1. RbErS<sub>2</sub> (P6<sub>3</sub>/mmc): HSE06 hybrid DFT largest spin moment on one atom 2.997 μB
2. TiRuCo2Si5 (P3m1): PET-OMat-S (machine-learned potential) lowest optical phonon at the zone centre (negative if imaginary) -70.86 cm⁻¹
3. CuScSeTe (R3m): r2SCAN+rVV10 calculated smallest direct gap 1.065 eV
4. Ag<sub>2</sub>MgI<sub>4</sub> (Cmmm): HSE06 hybrid DFT formation energy -0.77 eV/atom
5. TiMn2B4 (Immm): DFT-LDA (remark: doubtful: it includes the strain energy of another functional's geometry) formation energy -0.70 eV/atom
6. ordered Cd<sub>0.5</sub>Hg<sub>0.5</sub>Te<sub>0.75</sub>S<sub>0.25</sub> (P1): Stillinger-Weber (force field) bulk modulus 47 GPa
7. AgCuAl<sub>2</sub>S<sub>4</sub> (I-42m), at 20 gigapascals: vdW-DF3-opt2 calculated band gap 1.83 eV
8. CaSb (P6<sub>3</sub>/mmc): r2SCAN meta-GGA (remark: doubtful: the k-mesh, or the interpolation on it, may be too coarse) volume 32.6 Å³/atom